Q: What does r2SCAN meta-GGA give for BaCuVS3 [Cmcm, orthorhombic]?
A: The S 3p electron count per atom (filled states) is 5.0 and the occupied S 3p band center relative to the Fermi level is -3.49 eV.